DFT results

Q: What does r²SCAN give for a (110)-oriented surface of Heusler TiFe2Sn [Fm-3m, cubic] (8.4-Å-thick slab) (remark: doubtful)?
A: The N(E) within ~0.2 eV of E_F is 0.841 states/eV per atom.

Task: estimate the revPBE result for Ba2InBi [Amm2].
Answer: N(E) within ~0.2 eV of E_F 0.628 states/eV per atom and mean Fermi speed 3.096 10⁵ m/s

Task: estimate the rSCAN result for a (110) film of Ta (about 14 Å thick).
Answer: N(E) within ~0.2 eV of E_F 1.180 states/eV per atom

Task: estimate the revPBE result for BaFe2PAs [I4mm, tetragonal].
Answer: N(E) within ~0.2 eV of E_F 0.562 states/eV per atom